Calculated properties

Q: What does WC give for monoclinic Pd₈Sn₃ (space group C2/m) (remark: doubtful: the average over energy may be far from the value at the Fermi level itself, and can even change the other way)?
A: The near-Fermi-level density of states (DOS, window half-width ≈ 0.4 eV) is 0.432 states/eV per atom.

Q: What does LDA give for CoPd5 (space group P-62m) (spins parallel)?
A: The near-Fermi-level density of states (DOS, window half-width ≈ 0.4 eV) is 1.407 states/eV per atom, the spin polarization P close to the Fermi level is -49.83 % and the largest atomic spin magnetic moment is 2.208 Bohr magnetons.

Q: What does r2SCAN give for cubic PdPt₃Sn₈ (space group Pm-3m) (remark: doubtful)?
A: The near-Fermi-level density of states (DOS, window half-width ≈ 0.4 eV) is 0.398 states/eV per atom.

Task: estimate the r2SCAN+D3(BJ) result for rhombohedral TaSeS (space group R-3m).
Answer: near-Fermi-level density of states (DOS, window half-width ≈ 0.4 eV) 0.460 states/eV per atom

Q: What does BEEF-vdW give for trigonal Ni₆PtGe₄ (space group P3m1)?
A: The near-Fermi-level density of states (DOS, window half-width ≈ 0.4 eV) is 0.574 states/eV per atom.

Task: estimate the HLE17 result for tetragonal Ba₂Ni₃PdP₈ (space group P-4m2).
Answer: near-Fermi-level density of states (DOS, window half-width ≈ 0.4 eV) 0.367 states/eV per atom

Q: What does PBEsol give for Cr2B (space group Fddd)?
A: The near-Fermi-level density of states (DOS, window half-width ≈ 0.4 eV) is 0.808 states/eV per atom.

Q: What does PBEsol give for trigonal RaSr₂Hg₆As₆ (space group P-31m) (remark: doubtful)?
A: The near-Fermi-level density of states (DOS, window half-width ≈ 0.4 eV) is 0.106 states/eV per atom.

Task: estimate the HSE06 result for tetragonal La₄BiS₇ (space group P-4m2) (P = 3 GPa).
Answer: near-Fermi-level density of states (DOS, window half-width ≈ 0.4 eV) 0.171 states/eV per atom

Q: What does PBEsol give for Pt7Ni5 (space group Pmm2) (-2% biaxial strain in the (010) plane)?
A: The near-Fermi-level density of states (DOS, window half-width ≈ 0.4 eV) is 1.441 states/eV per atom, the spin polarization P close to the Fermi level is -36.77 %, the largest atomic spin magnetic moment is 0.796 Bohr magnetons, the elastic strain energy is 11.48 meV/atom and the mean in-plane normal stress in the tension-positive convention is -6.545 GPa.

Task: estimate the rev-vdW-DF2 result for MgO10 (space group P4/mmm).
Answer: near-Fermi-level density of states (DOS, window half-width ≈ 0.4 eV) 0.803 states/eV per atom

Q: What does r2SCAN give for orthorhombic Nb₂MoIr₃Co₆ (space group Pmmm) (remark: doubtful: the cells may be in different spin or electronic states, so their differences needn't come from the stated change)?
A: The near-Fermi-level density of states (DOS, window half-width ≈ 0.4 eV) is 0.622 states/eV per atom, the spin polarization P close to the Fermi level is -25.16 % and the largest atomic spin magnetic moment is 1.197 Bohr magnetons.

Task: estimate the r2SCAN result for Ga7Ge5 (space group Cm).
Answer: near-Fermi-level density of states (DOS, window half-width ≈ 0.4 eV) 0.416 states/eV per atom

Q: What does PBEsol give for tetragonal FeCu₁₂In₃ (space group P4/mmm) (+1.5% [100] uniaxial strain)?
A: The near-Fermi-level density of states (DOS, window half-width ≈ 0.4 eV) is 0.444 states/eV per atom, the spin polarization P close to the Fermi level is -33.86 %, the largest atomic spin magnetic moment is 2.609 Bohr magnetons, the elastic strain energy is 0.262 meV/atom and the axial stress under uniaxial loading (tensile positive) is 0.439 GPa.

Task: estimate the PBEsol+SOC result for orthorhombic PuRuB₄ (space group Cmmm) (+3% [010] uniaxial strain) (remark: not the ground state).
Answer: near-Fermi-level density of states (DOS, window half-width ≈ 0.4 eV) 0.848 states/eV per atom, largest atomic spin magnetic moment 3.959 Bohr magnetons and maximum magnitude of the site-projected orbital moment 2.085 Bohr magnetons

Q: What does HSE06 give for L12 Ni3Ge (space group Pm-3m)?
A: The near-Fermi-level density of states (DOS, window half-width ≈ 0.4 eV) is 0.441 states/eV per atom.

Task: estimate the PBEsol result for monoclinic Cu₃AuAg₂Zn₈ (space group Pm) (P = 2.5 GPa) (remark: doubtful: the cell's symmetry or starting geometry may have kept it from a lower structure).
Answer: near-Fermi-level density of states (DOS, window half-width ≈ 0.4 eV) 0.224 states/eV per atom

Q: What does vdW-DF-C09 give for monoclinic Co₂Pt₃Pd₂ (space group C2/m) (non-spin-polarized)?
A: The near-Fermi-level density of states (DOS, window half-width ≈ 0.4 eV) is 1.954 states/eV per atom.

Task: estimate the vdW-DF2 result for trigonal NbW₂S₈ (space group P-3m1) (remark: doubtful: it relaxed to a cell whose proportions differ from the given one's by over 8%).
Answer: near-Fermi-level density of states (DOS, window half-width ≈ 0.4 eV) 0.424 states/eV per atom

Task: estimate the HISS result for LuGa3 (space group Pm-3m) (on the lattice of UGa3).
Answer: near-Fermi-level density of states (DOS, window half-width ≈ 0.4 eV) 0.376 states/eV per atom

Task: estimate the HSE06 result for orthorhombic Pd₅Ga (space group Pmmn).
Answer: near-Fermi-level density of states (DOS, window half-width ≈ 0.4 eV) 0.615 states/eV per atom

Task: estimate the r2SCAN result for rhombohedral Hf₂Zr₂TiSe₁₀ (space group R3m).
Answer: near-Fermi-level density of states (DOS, window half-width ≈ 0.4 eV) 0.399 states/eV per atom

Q: What does r2SCAN-L give for sigma-Ta₂Al (under biaxial strain of +2.4% in the (001) plane)?
A: The near-Fermi-level density of states (DOS, window half-width ≈ 0.4 eV) is 0.647 states/eV per atom.

Q: What does r2SCAN give for monoclinic Co₇NiGe₄ (space group C2/m)?
A: The near-Fermi-level density of states (DOS, window half-width ≈ 0.4 eV) is 0.774 states/eV per atom, the spin polarization P close to the Fermi level is -38.12 % and the largest atomic spin magnetic moment is 1.631 Bohr magnetons.

Task: estimate the PBEsol result for monoclinic AgIn₈Bi₂ (space group C2/m) (under biaxial strain of -3.6% in the (100) plane).
Answer: near-Fermi-level density of states (DOS, window half-width ≈ 0.4 eV) 0.464 states/eV per atom and mean in-plane normal stress in the tension-positive convention -0.301 GPa

Q: What does HSE06 give for SrCaMgAl7 (space group P-4m2)?
A: The near-Fermi-level density of states (DOS, window half-width ≈ 0.4 eV) is 0.200 states/eV per atom.

Q: What does r2SCAN give for Sr3Sc2Cr2As2O5 (space group I4/mmm)?
A: The near-Fermi-level density of states (DOS, window half-width ≈ 0.4 eV) is 0.245 states/eV per atom and the largest atomic spin magnetic moment is 3.229 Bohr magnetons.

Q: What does mBEEF give for trigonal Ti₆N₆TeS₂ (space group P-31m)?
A: The near-Fermi-level density of states (DOS, window half-width ≈ 0.4 eV) is 0.122 states/eV per atom.

Q: What does r2SCAN give for orthorhombic MoCoGe (space group Pnma) (P = 2 GPa) (remark: doubtful: the average over energy may be far from the value at the Fermi level itself, and can even change the other way)?
A: The near-Fermi-level density of states (DOS, window half-width ≈ 0.4 eV) is 0.831 states/eV per atom.

Q: What does r2SCAN give for triclinic AgAu₅Sn₄Sb₄ (space group P-1)?
A: The near-Fermi-level density of states (DOS, window half-width ≈ 0.4 eV) is 0.391 states/eV per atom.

Q: What does HSE06 give for triclinic Sc₂Mo₂BC₂ (space group P1)?
A: The near-Fermi-level density of states (DOS, window half-width ≈ 0.4 eV) is 0.350 states/eV per atom.

Task: estimate the r2SCAN result for rhombohedral SrPd₄O₈ (space group R-3m) (in the SrNi₄O₈ lattice) (remark: doubtful: the cells may be in different spin or electronic states, so their differences needn't come from the stated change).
Answer: near-Fermi-level density of states (DOS, window half-width ≈ 0.4 eV) 0.704 states/eV per atom